Sc₃ZrSn₂ [P-4m2, no. 115] by DFT (r2SCAN) (remark: doubtful: the average over energy may be far from the value at the Fermi level itself, and can even change the other way) -> density of states within about 0.4 eV of the Fermi level 0.737 states/eV per atom